Simulation summary

Compound & Case & Functional & Remark & Result \\
\hline
SiH2(NEt2)2 adsorbed on β-Si3N4(0001) with 6.0 F and 6.0 NH per nm² & intact molecule, surface coverage 0.67 nm^-2 & r2SCAN+rVV10 & - & Bader net charge on the adsorbed molecule or its fragments 0.06 e; ΔE$_{vac}$ on adsorption -0.31 eV \\
SiH$_3$SiHSiH$_3$(ads) on Si-terminated TiSi$_2$(111), C54 phase & - & rev-vdW-DF2 & - & net adsorbate charge (Bader partitioning of the electron density) -0.23 e; ΔΦ$_{ads}$ at an area of 1.36 nm² per adsorbate 0.12 eV; top harmonic vibrational frequency of the adsorbed species 2133 1/cm \\
CH$_3$CH$_2$CH$_2$CH/RuSi(110) (CsCl-type, Ru/Si-terminated) & - & rev-vdW-DF2 & - & net adsorbate charge (Bader partitioning of the electron density) -0.90 e; ΔΦ$_{ads}$ at an area of 0.97 nm² per adsorbate -0.52 eV; top harmonic vibrational frequency of the adsorbed species 3003 1/cm \\
SiBr$_2$Cl* on the Si-terminated hexagonal MoSi$_2$(10$\bar{1}$1) surface & - & rev-vdW-DF2 & the surface itself rearranges & net adsorbate charge (Bader partitioning of the electron density) -0.42 e; ΔΦ$_{ads}$ at an area of 1.07 nm² per adsorbate -0.19 eV; top harmonic vibrational frequency of the adsorbed species 506 1/cm \\
Ti(HCl)(NH2)Cl adsorbed on N/Ti-terminated TiN(100) & - & rev-vdW-DF2 & - & net adsorbate charge (Bader partitioning of the electron density) -0.07 e; ΔΦ$_{ads}$ at an area of 1.07 nm² per adsorbate 0.13 eV; top harmonic vibrational frequency of the adsorbed species 3433 1/cm \\
CH$_2$OH adsorbed on the (100) facet of RuAl with Al as the terminating layer & - & rev-vdW-DF2 & - & net adsorbate charge (Bader partitioning of the electron density) -0.91 e; ΔΦ$_{ads}$ at an area of 1.07 nm² per adsorbate -0.30 eV; top harmonic vibrational frequency of the adsorbed species 3618 1/cm \\
CH$_3$C(C)NCHCHN adsorbed on the Al/Ni-terminated NiAl(110) surface & - & rev-vdW-DF2 & - & net adsorbate charge (Bader partitioning of the electron density) -2.56 e; ΔΦ$_{ads}$ at an area of 0.94 nm² per adsorbate -0.90 eV; top harmonic vibrational frequency of the adsorbed species 3051 1/cm \\
CH$_3$CH(CH$_2$)CH$_3$ adsorbed on the Al/Ir-terminated IrAl(110) surface & - & rev-vdW-DF2 & - & net adsorbate charge (Bader partitioning of the electron density) -0.17 e; ΔΦ$_{ads}$ at an area of 1.02 nm² per adsorbate -0.44 eV; top harmonic vibrational frequency of the adsorbed species 3008 1/cm \\
NH2 adsorbed on Mo(110) precovered with 6.2 Br per nm² & 1.12 nm² cell & rev-vdW-DF2 & - & net adsorbate charge (Bader partitioning of the electron density) -0.48 e; change in work function due to adsorption -0.12 eV; top harmonic vibrational frequency of the adsorbed species 3398 1/cm \\
hydrogen adatom on a free-standing MoSe$_2$ monolayer & surface coverage 0.66 /nm² & r2SCAN+rVV10 & - & Bader net charge on the adsorbed molecule or its fragments -0.31 e; ΔE$_{vac}$ on adsorption 0.00 eV; adsorbate magnetic moment, Hirshfeld spin analysis, magnitude 0.01 μ_B \\
InCp adsorbed on hydroxylated α-Al2O3(0001), with 15.3 bridging OH per nm² & intact molecule, surface coverage 0.73 nm^-2 & r2SCAN+rVV10 & - & Bader net charge on the adsorbed molecule or its fragments 0.03 e; ΔE$_{vac}$ on adsorption 0.44 eV \\
EtCp adsorbed on Al/Co-terminated CoAl(110) & - & rev-vdW-DF2 & - & net adsorbate charge (Bader partitioning of the electron density) -0.72 e; ΔΦ$_{ads}$ at an area of 0.91 nm² per adsorbate -0.80 eV; top harmonic vibrational frequency of the adsorbed species 3106 1/cm \\
Mo(OH) adsorbed on Si-terminated Mo3Si(110) & - & rev-vdW-DF2 & - & net adsorbate charge (Bader partitioning of the electron density) 0.22 e; ΔΦ$_{ads}$ at an area of 1.35 nm² per adsorbate -0.08 eV; top harmonic vibrational frequency of the adsorbed species 3695 1/cm \\
CpH adsorbed on Ir(111), with a quarter layer of O in fcc hollows (2×2) & intact molecule, surface coverage 0.98 nm^-2 & r2SCAN+rVV10 & a bond of the surface opens & Bader net charge on the adsorbed molecule or its fragments 0.51 e; adsorbate-induced work function change -1.06 eV \\
HBr on hydroxylated wz-ZnO(0001) with 5.6 nm⁻² bridging OH & intact molecule, surface coverage 0.92 nm^-2 & r2SCAN+rVV10 & the slab has an unscreened polarization field; at best metastable, as a reacted form is lower in r2SCAN+rVV10; a bond of the surface opens & Bader net charge on the adsorbed molecule or its fragments -0.01 e; ΔE$_{vac}$ on adsorption 0.28 eV \\
adsorbed W(CO)$_6$ on a hydroxylated monoclinic HfO$_2$($\bar{1}$11) slab with 2.3 terminal OH, 2.3 bridging OH and 2.3 H$_2$O per square nanometre & intact molecule, surface coverage 0.76 nm^-2 & r2SCAN+rVV10 & - & Bader net charge on the adsorbed molecule or its fragments -0.01 e; ΔE$_{vac}$ on adsorption -0.31 eV \\